* tenorite (copper monoxide), temperature: 100: r2SCAN+U four-phonon contribution to the total scattering rate of heat-carrying phonons at 100 K (BTE, r2SCAN+U) 1.7 %, MFP above which phonons contribute half of κ$_L$ at 100 K from the Boltzmann transport equation with r²SCAN+U 506.3 nm